Relaxed structures from a DFT study of Be on Ga's site at the Ga core of the Frank partial of vacancy type in GaAs (F-43m)

They can include metastable forms and reference structures, such as a clean host or a free molecule. Learned potentials proposed many of the starting structures, and made any amorphous part.

The defect in the dipole's cell (As308BeGa307, net moment 1 μB), relaxed in r2SCAN:
616
Lattice="21.3215 -21.2769 -1.8854 20.0624 21.2769 1.9412 0 0 16.0337" pbc="T T T"
Ga 29.472 -1.703 -0.095
As 23.966 -11.874 0.049
Ga 26.285 -11.038 0.027
As 26.286 -8.581 0.03
Ga 28.528 -7.605 0.003
As 33.062 -7.44 0.028
Ga 7.866 -6.641 0.043
Ga 35.271 -6.255 0.05
As 28.5 -5.197 0.015
Ga 24.014 -4.542 0.037
As 7.917 -4.17 0.032
Ga 30.541 -3.864 0.036
As 35.276 -3.732 0.047
Ga 10.281 -3.616 -0.032
Ga 3.353 -2.957 0.03
As 24.105 -2.108 0.032
Ga 26.358 -1.204 0.023
As 3.497 -0.471 0.042
As 37.708 -0.355 0.048
As 19.103 -18.343 0.091
Ga 21.49 -17.58 0.093
As 21.58 -15.117 0.072
Ga 23.937 -14.337 0.059
Ga 16.942 -14.104 0.077
As 16.999 -11.638 0.07
Ga 19.345 -10.949 0.065
Ga 12.431 -10.404 0.077
As 19.378 -8.499 0.063
As 12.447 -7.948 0.089
Ga 21.7 -7.752 0.052
Ga 14.817 -7.389 0.059
As 21.711 -5.307 0.051
As 14.852 -4.957 0.061
Ga 17.199 -4.325 0.065
Ga 37.636 -2.851 0.054
As 17.265 -1.907 0.085
Ga 19.587 -1.174 0.054
Ga 12.71 -0.593 0.095
Ga 14.961 2.12 0.217
As 12.605 1.74 0.87
Ga 9.471 7.572 1.786
As 7.359 6.185 1.938
As 14.092 7.662 1.925
As 9.53 10.032 1.874
As 16.307 11.028 1.95
Ga 11.679 11.342 1.911
Ga 27.458 -14.288 2.034
As 27.472 -11.786 2.039
Ga 29.683 -10.618 2.013
As 29.753 -8.154 2.027
Ga 25.147 -7.769 2.039
Ga 31.881 -6.776 2.037
As 25.145 -5.319 2.042
Ga 27.4 -4.386 2.024
As 31.876 -4.255 2.036
As 4.506 -3.835 2.032
Ga 6.896 -3.166 2.034
Ga 34.054 -2.929 2.045
As 27.728 -1.958 2.03
Ga 23.001 -1.25 2.042
As 7.175 -0.652 2.023
As 34.063 -0.308 2.038
Ga 4.814 0.318 2.021
Ga 31.86 0.974 2.018
As 22.994 1.177 2.044
Ga 25.301 1.951 2.031
As 4.969 2.819 2.01
As 32.15 3.462 2.017
Ga 7.376 3.608 2.018
Ga 34.533 4.024 2.022
As 25.304 4.359 2.021
As 18.543 4.523 2.043
Ga 27.65 4.921 2.015
Ga 20.833 5.299 2.022
As 34.648 6.513 2.012
As 27.726 7.357 2.003
As 20.848 7.74 1.991
Ga 30.104 7.86 2.007
Ga 23.164 8.474 1.991
Ga 16.34 8.586 1.963
As 30.125 10.319 1.999
As 23.189 10.919 1.98
Ga 25.529 11.602 1.987
Ga 18.614 11.866 1.964
As 25.564 14.051 1.977
As 18.636 14.322 1.955
Ga 20.977 15.103 1.966
As 21.044 17.563 1.959
As 22.679 -18.407 2.102
Ga 17.933 -17.493 2.094
As 25.117 -15.147 2.067
As 18.059 -15.014 2.081
Ga 20.42 -14.279 2.078
As 20.476 -11.816 2.068
As 13.545 -11.339 2.071
Ga 22.812 -11.046 2.056
Ga 15.898 -10.718 2.074
As 22.838 -8.589 2.053
As 15.922 -8.267 2.075
As 8.961 -7.566 2.055
Ga 18.269 -7.622 2.067
Ga 11.311 -6.962 2.064
As 18.296 -5.186 2.072
As 11.328 -4.477 2.07
Ga 20.612 -4.454 2.058
Ga 13.738 -4.112 2.067
As 20.694 -2.018 2.061
As 13.718 -1.717 2.074
Ga 16.099 -1.074 2.078
Ga 38.948 0.454 2.051
As 16.263 1.319 2.093
Ga 18.532 2.092 2.06
Ga 13.996 5.266 2.128
As 11.572 4.748 2.538
As 12.751 1.501 3.386
As 10.848 6.887 3.662
Ga 12.894 8.286 3.906
As 12.887 10.722 3.923
As 15.145 14.253 3.943
As 17.501 17.599 3.948
As 19.968 20.876 3.948
Ga 26.273 -11.04 4.045
As 26.279 -8.582 4.046
As 12.449 -7.937 4.045
Ga 28.508 -7.58 4.026
As 33.067 -7.454 4.042
As 28.491 -5.183 4.037
Ga 24.009 -4.548 4.049
Ga 30.546 -3.873 4.041
As 35.277 -3.733 4.049
Ga 3.354 -2.96 4.028
Ga 29.513 -1.694 4.018
Ga 26.36 -1.238 4.046
As 3.502 -0.476 4
Ga 1.162 0.396 3.996
As 30.534 0.487 4.039
Ga 35.354 0.514 4.036
As 26.4 1.144 4.046
Ga 21.868 2.015 4.05
Ga 15.048 2.114 4.029
As 8.556 2.614 4.046
As 35.613 3.045 4.032
Ga 3.748 3.652 3.996
As 28.735 4.109 4.04
As 21.919 4.45 4.037
Ga 31.123 4.466 4.037
Ga 24.225 5.192 4.041
Ga 17.438 5.346 4.047
As 31.21 6.928 4.017
Ga 33.572 7.476 4.019
As 24.274 7.622 4
As 17.441 7.78 3.987
Ga 26.614 8.273 3.986
Ga 19.739 8.584 3.998
As 26.644 10.708 3.986
As 19.75 11.033 3.975
Ga 29.018 11.249 4
Ga 15.131 11.776 3.952
Ga 22.078 11.792 3.983
As 22.121 14.25 3.972
Ga 24.474 14.968 3.983
Ga 17.465 15.13 3.956
Ga 19.87 18.399 3.957
As 19.104 -18.345 4.102
Ga 21.492 -17.584 4.107
As 21.578 -15.121 4.085
Ga 23.934 -14.342 4.074
Ga 16.94 -14.11 4.083
As 23.959 -11.878 4.063
As 16.998 -11.644 4.075
Ga 19.344 -10.952 4.073
Ga 12.437 -10.393 4.06
As 19.378 -8.502 4.07
Ga 21.7 -7.758 4.06
Ga 14.814 -7.37 4.085
Ga 7.86 -6.636 4.059
Ga 35.273 -6.258 4.057
As 21.708 -5.314 4.062
As 14.841 -4.933 4.095
Ga 17.193 -4.323 4.078
As 7.903 -4.163 4.063
Ga 37.636 -2.85 4.062
As 24.098 -2.116 4.053
As 17.253 -1.905 4.069
Ga 19.568 -1.166 4.058
Ga 12.719 -0.785 4.135
As 37.706 -0.354 4.053
Ga 8.251 0.112 4.148
As 19.567 1.264 4.093
As 15.173 4.509 4.089
Ga 10.272 -3.64 4.177
Ga 11.031 3.092 4.252
As 10.359 -1.221 4.815
Ga 28.614 1.819 4.804
Ga 9.557 7.331 5.787
As 9.594 9.883 5.832
As 7.347 6.148 5.901
As 13.993 7.532 5.94
Ga 11.679 11.32 5.925
Ga 27.492 -14.31 6.048
As 27.487 -11.803 6.037
Ga 29.712 -10.662 5.958
As 29.766 -8.183 6.006
Ga 31.88 -6.774 6.04
Ga 27.399 -4.378 6.045
As 31.877 -4.25 6.048
As 4.47 -3.85 6.041
As 27.746 -1.953 6.043
Ga 4.667 0.338 6.03
Ga 31.921 0.852 6.049
Ga 25.227 1.912 6.041
As 4.952 2.821 5.999
As 32.147 3.398 6.034
Ga 7.376 3.6 6.018
Ga 34.519 4.014 6.036
As 25.344 4.341 6.027
Ga 27.675 5.055 6.023
Ga 20.816 5.288 6.045
As 34.645 6.504 6.026
As 27.712 7.454 6.011
As 20.86 7.732 5.999
Ga 30.108 7.879 6.014
Ga 16.252 8.518 5.981
Ga 23.173 8.475 6.006
As 30.132 10.334 6.007
As 23.191 10.918 5.99
As 16.282 10.982 5.962
Ga 25.534 11.584 5.996
Ga 18.593 11.843 5.975
As 25.563 14.038 5.99
As 18.626 14.306 5.963
Ga 20.969 15.095 5.972
As 21.042 17.558 5.962
As 22.69 -18.406 6.114
Ga 17.932 -17.492 6.102
As 25.135 -15.148 6.075
As 18.056 -15.012 6.09
Ga 20.416 -14.278 6.086
As 20.474 -11.814 6.078
As 13.536 -11.317 6.078
Ga 22.808 -11.043 6.067
Ga 15.897 -10.73 6.079
As 22.836 -8.586 6.065
As 15.924 -8.285 6.077
Ga 25.144 -7.764 6.051
As 8.974 -7.574 6.061
Ga 18.268 -7.627 6.076
Ga 11.36 -7.091 6.077
As 25.145 -5.315 6.054
As 18.293 -5.193 6.079
As 11.414 -4.663 6.084
Ga 20.607 -4.46 6.069
Ga 13.75 -4.009 6.102
Ga 6.837 -3.167 6.064
Ga 34.069 -2.946 6.055
As 20.667 -2.027 6.071
As 13.866 -1.565 6.145
Ga 22.979 -1.261 6.061
Ga 16.218 -1.031 6.094
As 6.926 -0.637 6.084
As 34.125 -0.338 6.051
Ga 38.957 0.452 6.059
As 22.948 1.166 6.053
As 16.064 1.372 6.137
Ga 18.398 2.107 6.084
As 18.513 4.534 6.072
Ga 13.898 5.08 6.074
As 12.111 3.433 6.386
As 10.388 -1.185 7.343
Ga 28.615 1.82 7.278
As 10.704 6.865 7.843
Ga 12.827 8.208 7.937
As 12.87 10.674 7.936
Ga 26.285 -11.038 8.045
Ga 28.528 -7.604 8.025
As 28.501 -5.197 8.042
As 7.918 -4.17 8.049
Ga 30.541 -3.861 8.046
Ga 10.281 -3.615 7.985
Ga 3.354 -2.956 8.047
Ga 26.357 -1.205 8.035
Ga 8.337 0.208 7.963
Ga 1.16 0.398 8.035
As 26.398 1.171 8.043
As 8.586 2.823 8.046
As 35.614 3.042 8.04
Ga 3.768 3.652 8.005
As 28.736 4.119 8.012
As 21.929 4.444 8.043
Ga 31.124 4.475 8.02
Ga 24.236 5.174 8.026
As 31.21 6.936 8.018
Ga 33.569 7.493 8.024
As 24.274 7.61 8.016
As 17.449 7.781 7.982
Ga 26.611 8.27 8.031
Ga 19.744 8.582 7.992
As 26.639 10.704 8.011
As 19.75 11.031 7.98
Ga 29.012 11.246 8.009
Ga 15.11 11.762 7.957
Ga 22.075 11.791 7.99
As 15.139 14.247 7.952
As 22.111 14.246 7.98
Ga 24.461 14.957 7.987
Ga 17.462 15.128 7.963
As 17.502 17.6 7.956
Ga 19.877 18.402 7.965
As 19.992 20.879 7.956
As 19.104 -18.343 8.108
Ga 21.491 -17.58 8.11
As 21.581 -15.117 8.089
Ga 23.938 -14.337 8.077
Ga 16.943 -14.103 8.094
As 23.967 -11.874 8.067
As 16.999 -11.637 8.087
Ga 19.345 -10.948 8.082
Ga 12.431 -10.403 8.095
As 26.286 -8.581 8.051
As 19.379 -8.498 8.08
As 12.448 -7.947 8.107
Ga 21.7 -7.751 8.07
Ga 14.817 -7.388 8.077
As 33.062 -7.44 8.052
Ga 7.867 -6.64 8.06
Ga 35.271 -6.255 8.069
As 21.711 -5.307 8.073
As 14.852 -4.956 8.079
Ga 24.014 -4.542 8.062
Ga 17.2 -4.325 8.087
As 35.276 -3.732 8.069
Ga 37.636 -2.851 8.073
As 24.104 -2.108 8.065
As 17.265 -1.906 8.113
Ga 19.587 -1.173 8.101
Ga 12.71 -0.592 8.113
As 3.497 -0.471 8.059
As 37.708 -0.355 8.066
As 30.521 0.472 8.051
Ga 35.356 0.512 8.065
As 19.579 1.258 8.058
Ga 21.88 2.008 8.069
As 15.114 4.526 8.118
Ga 17.392 5.35 8.081
Ga 29.464 -1.704 8.19
Ga 14.96 2.121 8.235
Ga 10.731 4.356 8.161
As 12.604 1.741 8.887
Ga 9.471 7.572 9.803
As 14.092 7.662 9.941
As 9.53 10.032 9.893
Ga 11.679 11.342 9.93
Ga 29.682 -10.617 10.032
As 29.751 -8.153 10.049
Ga 27.394 -4.359 10.043
As 4.506 -3.835 10.049
As 7.175 -0.652 10.04
Ga 4.814 0.318 10.038
As 4.969 2.819 10.027
As 32.153 3.471 10.04
Ga 7.376 3.608 10.034
Ga 34.536 4.027 10.041
As 25.31 4.334 10.048
Ga 27.647 4.924 10.037
Ga 20.832 5.3 10.045
As 7.359 6.185 9.955
As 34.649 6.515 10.03
As 27.725 7.359 10.019
As 20.848 7.741 10.009
Ga 30.103 7.862 10.024
Ga 23.164 8.476 10.013
Ga 16.34 8.587 9.98
As 30.125 10.32 10.015
As 23.189 10.921 9.998
As 16.307 11.028 9.966
Ga 25.529 11.603 10.004
Ga 18.614 11.866 9.981
As 25.564 14.051 9.994
As 18.636 14.322 9.971
Ga 20.977 15.104 9.982
As 21.044 17.564 9.975
As 22.679 -18.407 10.119
Ga 17.935 -17.492 10.111
As 25.117 -15.147 10.084
As 18.061 -15.012 10.098
Ga 20.421 -14.277 10.095
Ga 27.458 -14.288 10.051
As 20.478 -11.813 10.085
As 27.471 -11.786 10.057
As 13.546 -11.337 10.088
Ga 22.813 -11.043 10.074
Ga 15.899 -10.716 10.091
As 22.84 -8.585 10.071
As 15.925 -8.265 10.092
Ga 25.146 -7.759 10.057
As 8.96 -7.566 10.072
Ga 18.273 -7.619 10.086
Ga 11.311 -6.962 10.081
Ga 31.877 -6.772 10.06
As 25.146 -5.312 10.066
As 18.303 -5.182 10.09
As 11.328 -4.477 10.087
Ga 20.618 -4.446 10.084
As 31.868 -4.25 10.06
Ga 13.738 -4.112 10.085
Ga 6.896 -3.166 10.051
Ga 34.048 -2.927 10.065
As 20.732 -2.013 10.09
As 27.654 -1.918 10.095
As 13.716 -1.717 10.093
Ga 23.06 -1.261 10.125
Ga 16.096 -1.073 10.101
As 34.058 -0.303 10.059
Ga 38.949 0.454 10.068
Ga 31.855 0.988 10.054
As 23.012 1.171 10.066
As 16.263 1.319 10.111
Ga 25.335 1.918 10.112
Ga 18.532 2.093 10.082
As 18.542 4.523 10.062
Ga 13.995 5.267 10.144
As 11.571 4.748 10.554
As 12.749 1.501 11.403
As 10.849 6.886 11.679
Ga 12.894 8.285 11.923
As 12.889 10.721 11.941
Ga 28.502 -7.569 12.043
Ga 3.354 -2.96 12.045
Ga 29.435 -1.675 12.04
As 3.502 -0.475 12.017
Ga 1.162 0.396 12.013
Ga 15.046 2.115 12.046
As 35.615 3.046 12.049
Ga 3.748 3.652 12.013
As 31.207 6.931 12.033
Ga 33.571 7.478 12.036
As 24.275 7.617 12.017
As 17.44 7.781 12.004
Ga 26.613 8.273 12.003
Ga 19.738 8.585 12.014
As 26.643 10.709 12.003
As 19.75 11.034 11.992
Ga 29.017 11.25 12.016
Ga 15.131 11.776 11.969
Ga 22.077 11.795 11.999
As 15.146 14.253 11.96
As 22.121 14.252 11.989
Ga 24.474 14.968 12
Ga 17.466 15.13 11.973
As 17.501 17.599 11.965
Ga 19.871 18.399 11.974
As 19.968 20.876 11.965
As 19.105 -18.344 12.119
Ga 21.492 -17.583 12.124
As 21.579 -15.12 12.102
Ga 23.935 -14.341 12.091
Ga 16.943 -14.105 12.099
As 23.959 -11.876 12.08
As 17.003 -11.638 12.092
Ga 26.272 -11.037 12.061
Ga 19.349 -10.943 12.089
Ga 12.437 -10.392 12.077
As 26.276 -8.578 12.063
As 19.389 -8.492 12.087
As 12.45 -7.936 12.062
Ga 21.713 -7.737 12.077
As 33.069 -7.455 12.058
Ga 14.815 -7.369 12.102
Ga 7.859 -6.636 12.076
Ga 35.273 -6.256 12.074
As 21.738 -5.291 12.078
As 28.483 -5.172 12.053
As 14.843 -4.931 12.111
Ga 24.031 -4.469 12.066
Ga 17.195 -4.322 12.094
As 7.902 -4.163 12.08
Ga 30.525 -3.841 12.056
As 35.276 -3.732 12.066
Ga 37.635 -2.849 12.079
As 24.311 -2.055 12.071
As 17.262 -1.903 12.085
Ga 19.581 -1.169 12.074
Be 26.411 -1.216 12.068
As 37.707 -0.354 12.07
As 30.517 0.49 12.059
Ga 35.355 0.514 12.053
As 26.406 0.971 12.067
As 19.573 1.263 12.109
Ga 21.878 2.01 12.065
As 8.556 2.614 12.063
As 28.73 4.102 12.054
As 21.922 4.448 12.054
As 15.172 4.51 12.105
Ga 31.115 4.471 12.054
Ga 24.231 5.185 12.058
Ga 17.436 5.348 12.063
Ga 10.271 -3.641 12.193
Ga 12.715 -0.785 12.152
Ga 8.25 0.112 12.165
Ga 11.03 3.093 12.268
As 10.357 -1.221 12.832
Ga 28.565 1.805 12.788
Ga 9.557 7.33 13.804
As 9.595 9.881 13.849
As 7.347 6.148 13.918
Ga 11.679 11.318 13.942
Ga 29.712 -10.661 13.973
As 29.764 -8.182 14.018
As 27.671 -1.917 14.013
Ga 23.038 -1.274 14.011
Ga 4.667 0.338 14.047
Ga 25.25 1.873 14.008
As 4.952 2.821 14.016
As 32.151 3.409 14.044
Ga 7.376 3.6 14.035
As 25.35 4.314 14.033
Ga 27.671 5.052 14.034
As 34.648 6.509 14.043
As 13.994 7.531 13.957
As 27.712 7.452 14.026
As 20.86 7.732 14.015
Ga 30.106 7.88 14.031
Ga 16.252 8.519 13.998
Ga 23.173 8.477 14.019
As 30.132 10.335 14.024
As 23.19 10.92 14.006
As 16.282 10.982 13.979
Ga 25.534 11.584 14.013
Ga 18.593 11.844 13.992
As 25.563 14.038 14.007
As 18.627 14.307 13.98
Ga 20.97 15.095 13.989
As 21.043 17.558 13.979
As 22.69 -18.406 14.131
Ga 17.932 -17.491 14.118
As 25.135 -15.148 14.092
As 18.057 -15.011 14.106
Ga 20.417 -14.276 14.103
Ga 27.492 -14.309 14.064
As 20.475 -11.813 14.094
As 27.486 -11.802 14.052
As 13.537 -11.315 14.094
Ga 22.809 -11.04 14.083
Ga 15.898 -10.728 14.096
As 22.838 -8.583 14.081
As 15.927 -8.283 14.093
Ga 25.143 -7.755 14.067
As 8.974 -7.574 14.078
Ga 18.272 -7.624 14.091
Ga 11.359 -7.091 14.094
Ga 31.876 -6.771 14.051
As 25.145 -5.309 14.064
As 18.299 -5.19 14.094
As 11.413 -4.663 14.101
Ga 20.614 -4.453 14.076
Ga 27.392 -4.353 14.059
As 31.869 -4.247 14.056
Ga 13.75 -4.009 14.118
As 4.47 -3.85 14.058
Ga 6.837 -3.167 14.081
Ga 34.063 -2.944 14.069
As 20.705 -2.023 14.075
Ga 16.215 -1.031 14.104
As 6.926 -0.637 14.101
As 34.12 -0.334 14.064
Ga 38.958 0.452 14.076
Ga 31.919 0.869 14.05
As 22.959 1.157 14.064
Ga 18.398 2.108 14.095
Ga 34.522 4.02 14.05
As 18.513 4.535 14.087
Ga 13.898 5.08 14.092
Ga 20.815 5.289 14.056
As 13.864 -1.565 14.159
As 16.063 1.372 14.152
As 12.111 3.434 14.403
Ga 28.615 1.827 15.266
As 10.387 -1.186 15.36
As 10.704 6.865 15.86
Ga 8.336 0.207 15.98
As 30.519 0.477 16.042
As 26.401 1.171 16.047
Ga 3.768 3.653 16.022
As 28.736 4.12 16.024
Ga 31.123 4.476 16.033
Ga 24.237 5.173 16.019
As 31.211 6.936 16.034
Ga 33.57 7.494 16.041
As 24.274 7.609 16.025
As 17.449 7.78 15.999
Ga 12.827 8.207 15.954
Ga 26.612 8.267 16.047
Ga 19.745 8.582 16.008
As 12.871 10.673 15.952
As 26.64 10.702 16.028
As 19.75 11.03 15.997
Ga 29.012 11.246 16.027
Ga 15.111 11.762 15.974
Ga 22.075 11.791 16.006
As 15.14 14.247 15.968
As 22.111 14.246 15.997
Ga 24.461 14.957 16.004
Ga 17.462 15.128 15.98
As 17.503 17.6 15.972
Ga 19.877 18.402 15.982
As 19.993 20.879 15.973
Ga 1.16 0.398 16.052
Ga 35.356 0.512 16.075
As 19.578 1.257 16.068
Ga 21.878 2.008 16.063
As 8.586 2.822 16.063
As 35.614 3.042 16.054
As 21.929 4.444 16.054
As 15.114 4.525 16.135
Ga 17.392 5.35 16.096
Ga 10.731 4.357 16.178
